Calculated properties

Compound, Space group, Functional, Result, experimental value
rhombohedral BiAlO3, -, PBE+D3(BJ), total (electronic + ionic) dielectric constant 54.7, "static permittivity 94.2 (rhombohedral, ceramic, 298 K)"
HfZrTi2S8, "Pmm2, #25", DFT-PBEsol, cell volume per atom 21.1 Å³/atom, -